HSE06 (relaxed in HSE06) predicts that nitrogen incorporated in place of oxygen in a low-density amorphous InGaZnO$_4$ network (mass density 5.53 g/cm³) (O site, original bond lengths 1.90 Å (Ga), 2.02 Å (Zn), 2.11 Å (In), 2.12 Å (Zn)) (remark: a learned potential made the glass; not checked against measurements, and a related check on crystals missed; one site in one model) has a transition level below conduction band (+1/0) of 0.58 eV, a transition level below conduction band (0/-1) of 1.29 eV, a transition level above valence band (+1/-1) of 1.77 eV, a transition level above valence band (+1/0) of 2.13 eV and a transition level above valence band (0/-1) of 1.41 eV.